DFT results

| Crystal | System | Theory | Remark | Result |
|---|---|---|---|---|
| NbNi3 in contact with Si(001) | - | r²SCAN with HSE06 band edges | this method failed its lab check | electron barrier height 0.50 eV; hole barrier height 0.61 eV |
| Pt(001)/BeAl2O4(100) | - | r²SCAN+rVV10 with HSE06 band edges | - | electron barrier height 5.55 eV |
| V3Ir in contact with AlGaN2(000-1) | - | r²SCAN with HSE06 band edges | this method failed its lab check | electron barrier height 2.00 eV; hole barrier height 2.18 eV |
| NiSi(101)/Si(111) junction with La replacing Ni at the interface | 1.95×10¹⁴/cm² | HSE | another sort of site lies lower; a lone dopant may differ; an idealized interface; the same calculation in r2SCAN failed its lab check | electron barrier height 0.18 eV; φB,p 0.98 eV |